Calculated properties

When BaSbSe2F (#14) is calculated with rVV10 (remark: doubtful), the hole effective mass (harmonic mean over directions) is 2.677 m0.
When Cd5SSeTe3 (Cm) (+3% biaxial strain in the (001) plane) is calculated with Stillinger-Weber (force field), the strain energy Es is 12.81 meV per atom and the average in-plane normal stress (+ tensile, − compressive) is 2.180 GPa.
We ran MACE-MPA-0 (machine-learned potential) on Cs3GeSb3 (#8) and found that its E_f is -0.35 eV/atom.
We ran WC on Sc2BC2 (#139) (+0.75% biaxial strain in the (001) plane) and found that its calculated energy band gap is 0.00 eV.
When CoPSe (#14) (+1.2% biaxial strain in the (100) plane) is calculated with PBEsol, the atomic volume is 14.7 A^3/atom.
When Al4GeO4 (#36) is calculated with SevenNet-l3i5 (machine-learned potential), the lowest zone-center optical phonon frequency (negative if imaginary) is 77.41 cm-1.
We ran HSE06 on SrLa2PbO6 (#148) (on the lattice of CaLa2PbO6) and found that its avg. NN distance rNN is 2.195 Å and its avg. NN distance at the Sr site (6 neighbors) is 2.400 Å.
We ran r2SCAN on Au2SiS2Se (#44) (remark: doubtful: it relaxed to a cell whose proportions differ from the given one's by over 8%) and found that its mean density of states in a window of roughly ±0.2 eV centred on EF is 0.031 states/eV per atom.
We ran r2SCAN on CuCd2GaS4 (#121) (-1.5% uniaxial strain along [001], other dimensions held) and found that its electron effective mass is 0.15 m0.
When CuAl2O4 spinel (-1% uniaxial strain along [001]) is calculated with PBEsol, the mean density of states in a window of roughly ±0.4 eV centred on EF is 0.480 states/eV per atom, the degree of spin polarisation around EF is -70.01 %, the largest local magnetic moment (spin contribution) is 0.634 Bohr magnetons, the strain energy Es is 0.135 meV per atom and the uniaxial tensile stress (negative in compression) is -0.606 GPa.
When KBaAs (#189) (on the lattice of KBaSb) is calculated with PBEsol, the electron effective mass is 0.10 m0.
We ran PET-OMat-S (machine-learned potential) on Co2Ti3Ge4 (#12) and found that its lowest zone-center optical phonon frequency (negative if imaginary) is 94.50 cm-1.
We ran r2SCAN+rVV10 on Sn3CdO4 (Amm2) and found that its E_f is -1.32 eV/atom.
We ran r2SCAN on Hf3MnPd12 (P4/mmm) (+1.5% shear strain between [001] and [110]) and found that its calculated energy band gap is 0.00 eV.
We ran PET-MAD-S 1.6 (machine-learned potential) on Mo4W5 (#12) (-3% biaxial strain in the (001) plane, other dimensions held) and found that its strain energy Es is 47.25 meV per atom and its average in-plane normal stress (+ tensile, − compressive) is -16.67 GPa.
We ran r2SCAN+rVV10 on TiMoS2Se2 (#156) (+3% uniaxial strain along [11-20], other dimensions held) and found that its mean density of states in a window of roughly ±0.2 eV centred on EF is 0.273 states/eV per atom.